{"formula": "bare Ir(111)", "case": "surface Ir atom (bonded to H and 9 Ir, and to 2 B of the adsorbate; 0.2 Å above the adsorbate-free surface's top heavy atom) beside reacted B2H6 (split into B2H3 (on Ir) and 3 × H (on Ir)), coverage 0.98 per nm²", "xc": "RPBE ΔSCF on r2SCAN+rVV10 geometries", "remark": "its lab check passed, but had no case like this; other products may be lower", "binding energy E_b of the iridium 4f7/2 level with respect to the Fermi energy after calibration to one experimental line [eV]": 60.79, "ΔE_B(Ir 4f7/2) relative to the substrate line [eV]": -0.01}